DFT results

The reaction O-[C4H12NSi]* + Ta(NMe2)5 → O-Ta(NMe2)4* + [C4H12NSi]NMe2 (Ta(NMe2)5 = pentakis(dimethylamido)tantalum) at a full inhibitor layer of bis(dimethylamino)dimethylsilane (bound by SiMe2(NMe2)2 + H* → SiC4H12N* + C2H7N; 2.1 per nm²) on amorphous SiO₂ surface with an OH density of 4.1 nm⁻² (1.45 nm² cell, gas at 10 Pa) was studied in transition-state theory on optB88-vdW//r2SCAN+rVV10 (remark: not checked against measurements; a higher saddle may lie on the way; an unconfirmed saddle; one patch of a glass that a learned potential made; the slab has a lower form; with estimated vibrations), where its log k (base 10, k in s⁻¹) for the surface reaction from the adsorbed state at 250 °C equals -22.9.
Within transition-state theory on rev-vdW-DF2//r2SCAN+rVV10, the reaction [C2H3O2]* + HfCp(NMe2)3 → NMe2* + [C2H3O2]Hf(C5H5)(NMe2)2 (HfCp(NMe2)3 = (cyclopentadienyl)tris(dimethylamido)hafnium) at a full inhibitor layer of acetic acid (bound by AcOH + NH2* → C2H3O2* + NH3; 4.3 per nm²), less one molecule per cell, on amorphous Si₃N₄ with 4.3 NH₂ and 4.3 NH per 100 Å² of surface (1.16 nm² cell, gas at 10 Pa) (remark: not checked against measurements; from a constrained structure, not a true saddle; its edge-sharing tetrahedra may be unusually reactive; one patch of a glass that a learned potential made; the slab has a lower form; with estimated vibrations) is found to have a log k (base 10, k in s⁻¹) for the surface reaction from the adsorbed state at 250 °C of -5.6.
Within transition-state theory on HSE06-D3(BJ)//r2SCAN+rVV10, the reaction [C6H6N]* + Ru(tmm)(CO)3 → [C6H6N]Ru(tmm)(CO)2* + CO (Ru(tmm)(CO)3 = tricarbonyl(trimethylenemethane)ruthenium) at a full inhibitor layer of aniline (bound by aniline + OH* → C6H6N* + H2O; 4.2 per nm²), less one molecule per cell, on amorphous HfO2 with 6.7 OH per nm² (1.19 nm² cell, gas at 10 Pa) (remark: not checked against measurements; from a constrained structure, not a true saddle; one patch of a glass that a learned potential made; with estimated vibrations) is found to have a log k (base 10, k in s⁻¹) for the surface reaction from the adsorbed state at 250 °C of -10.6.